r2SCAN predicts that Y3Au3Ag3InGa2 (Imm2) (remark: doubtful: the cell and its end members may not have kept one structure) has an energy of mixing from YAuAgIn and YAuAgGa in the F-43m structure of 2.576 meV/atom.

r2SCAN gives the (100) surface of LaAg2Al2 (P4/nmm) (11.0 Å film) a surface energy of 1.19 J/m².

AM05 gives a neutral N-site vacancy (V_N) (site 2 of 4) in ScAlN2 (P2/m) (48-atom cell, from the pure elements) (remark: doubtful: it includes the strain energy of another functional's geometry) a defect formation energy of 3.54 eV.

SevenNet-l3i5 (machine-learned potential) gives Sc4AlInSe2 (P2/m) an energy of mixing from Sc2InSe and Sc2AlSe in the R-3m structure of -1.574 meV/atom.

PBEsol predicts that a P-on-N substitution (P_N) (site 1 of 8) in InGa5Al2N8 (Cm) (1 in 16) has a calculated widest gap near the Fermi level of 1.092 eV and a calculated gap between filled and empty levels of 1.092 eV.

In experiments on bulk MgTiO3 (geikielite, R-3), the band gap is 3.7 eV. HISS gives the (11-20) surface of LiNbO3-type MgTiO3 (R3c) (7.6 Å film) a calculated band gap of 5.56 eV.

PBEsol predicts that the SrMoF6(110) surface (I4/m) (4.3 Å film) has a net moment of 0.25 μB per atom.

PET-MAD-S 1.6 (machine-learned potential) predicts that In3GaSbAs3 (Pm) has a shear modulus (Hill average) of 20.19 GPa, a Young's modulus (Hill average) of 44.99 GPa, a highest zone-centre vibration of the computed cell of 239.4 cm⁻¹, a Poisson's ratio (Hill average) of 0.114, a Vickers hardness (empirical estimate) of 3.048 GPa and a longitudinal speed of sound in a polycrystal of 2.907 km/s.